{"compound": "VRuGe", "space_group": "P-6m2", "system": "on the lattice of NbRuGe", "method": "PBEsol", "density of states within about 0.2 eV of the Fermi level [states/eV per atom]": 0.790, "mean Fermi velocity [10⁵ m/s]": 3.737, "Drude plasma energy (mean over directions) [eV]": 4.687, "Drude plasma energy (in the basal plane) [eV]": 4.112, "Drude plasma energy (along c) [eV]": 5.666, "resistivity times mean free path, ρλ (mean over directions) [10⁻¹⁶ Ω m²]": 9.682}
{"compound": "hexagonal CrSnO2", "space_group": "#194", "system": "(11-20) biaxial strain, ε∥ = +1.5%, ε⊥ = 0", "method": "PBEsol", "magnetic moment [μB per atom]": 0.73}